Calculated properties

At the r2SCAN meta-GGA level, trigonal K3LuNb2O8 in P-3m1 shows a ρ_calc of 4.201 g/cm³, a nearest-neighbor distance averaged over all atoms of 2.042 Å, a unit cell dimension a of 6.045 Å, a unit-cell parameter c of 7.570 Å and a ⟨d⟩ from the Nb site to its 4 NNs of 1.850 Å.
At the r2SCAN-L level, ε-Ti2N in P42/mnm (-1% biaxial strain in the (110) plane) shows a near-Fermi-level density of states (DOS, window half-width ≈ 0.2 eV) of 0.479 states/eV per atom, an energy relative to the unstrained structure of 4.047 meV atom⁻¹ and a half-trace of the in-plane stress tensor (compression negative) of -5.036 GPa.